First-principles data

Crystal, Space group, System, Method, Result, measured
W2Ti3O11Cl2, P1, -, r2SCAN+rVV10, cell volume per atom 14.3 Å^3/atom, -
ordered KW1.5Mo1.5Se3, P-6, -, HSE06 hybrid DFT, theoretical band gap E_g 0.62 eV, -
BiTlCs2, Fm-3m, -, HSE06 hybrid DFT, theoretical E_g (direct) 0.91 eV, -
MnCuLiS2, P21/m, -, DFT (PBE), formation energy from the elements -0.70 eV/atom, -
CdRuLuH6, F-43m, -, r2SCAN meta-GGA, net magnetization 0.00 Bohr magnetons per atom, -
CoCa2O3, Fddd, -, r2SCAN+U, formation energy from the elements -2.55 eV/atom, -
BeSiO3, Ibam, -, r2SCAN meta-GGA, theoretical E_g (direct) 5.94 eV, -
MgLi2S2, P-3m1, -, r2SCAN meta-GGA, net magnetization 0.00 Bohr magnetons per atom, -
ScMnF6, C2/m, -, r2SCAN+U, theoretical band gap E_g 1.22 eV, -
LiAgB2O4, P1, -, r2SCAN+rVV10, formation energy from the elements -2.10 eV/atom, -
SnInCu3Se5, P1, -, r2SCAN+rVV10, formation energy from the elements -0.40 eV/atom, -
Co2P, Fm-3m, NM calculation, r2SCAN meta-GGA, formation energy from the elements -0.46 eV/atom, Co2P (Pnma): formation enthalpy -196 kJ/mol (298 K)